Simulation summary

strontianite (SrCO3) [Pnma]; GLLB-SC (remark: doubtful); hole mass (harmonic mean over directions) 2.924 m_e
zirconium tin selenide (ZrSnSe4), ultrathin sheet, +4.8% uniaxial strain in its plane, at right angles to a shortest lattice vector; PBEsol; lattice constant a 3.678 Å; lattice constant b 7.019 Å; mean distance to the nearest neighbour 2.682 Å; height between the outermost atoms 3.137 Å; shortest distance from Se to its first shell of neighbours 2.672 Å; longest distance from Se to its first shell of neighbours 2.843 Å
NbAsBr [P3m1]; rev-vdW-DF2; volume 22.6 Å³/atom
rhenium iridium copper nitride (ReIrCu2N6) [R-3]; optB88-vdW; density of states within about 0.2 eV of the Fermi level 0.610 states/eV per atom
intermetallic Ga4Sn3Pb [I-42m]; MACE-MPA-0 (machine-learned potential); volume 24.6 Å³/atom
MoSSe, ultrathin sheet, +1% biaxial strain in its plane; PET-OMat-S (machine-learned potential); energy relative to the unstrained cell 2.707 meV/atom; mean in-plane stress, positive in tension 1.399 N/m
intermetallic Pd3Sn [Pmmn]; PBEsol; lattice constant a 4.591 Å; lattice constant b 5.714 Å; lattice constant c 4.782 Å; density 11.60 g/cm³; mean distance to the nearest neighbour 2.773 Å; shortest distance from Sn to its first shell of neighbours 2.772 Å
ordered WSe0.5Te1.5 [P3m1], P3m1 order with 7% unlike pairs; rev-vdW-DF2; volume 24.2 Å³/atom